{"compound": "amorphous SiO2 with 4.1 OH per nm²", "system": "etch step (*O)2Si(OH)2 + HF(g) + NH3(g) → (*O)SiF(OH)2 + *OH + NH3(g) (HF breaking the Si-O back bond, with NH3 as the proton's relay), at a site where one Si atom starts bonded to O at 1.60, O at 1.63, O at 1.64, O at 1.64 Å, 1.45 nm² cell", "method": "ωB97M-V//r2SCAN+rVV10 with a CCSD(T) cluster correction", "remark": "r2SCAN+rVV10 missed its lab check on barriers; a higher saddle may lie on the way; one patch of a glass that a learned potential made; one site of one small amorphous model; the saddle covers only a later part of the step; the saddle covers only part of the step; the surface is metastable, as it has a lower form", "reverse activation energy from the adsorbed products [eV]": 0.19}
{"compound": "Si DB backed by three O atoms near the Si(001)/SiO₂ interface", "system": "3.1 Å into the amorphous SiO2 from interface 1, total charge 0, reaction: Si• + NH3 → Si-NH2 + H", "method": "LC-ωPBE", "remark": "one path at one site in one model; the bonds that change differ from those named; the products have a lower arrangement; not checked against measurements", "back-reaction barrier, E_b,rev [eV]": 0.51}